Computed values

compound	system	method	mean bond length from Fe to water [Å]	mean number of hydrogen bonds donated to the outer waters	mean number of hydrogen bonds accepted from the outer waters
aqueous [Fe(H2O)6]³⁺	octahedral, sextet	B3LYP-D4/C-PCM with 12 explicit outer waters	2.041	12	1.3